InGaS3 (space group P6_1), (0001) biaxial strain, ε = -2% by DFT-PBEsol → energy relative to the unstrained cell 4.305 meV/atom, mean in-plane stress, positive in tension -1.388 GPa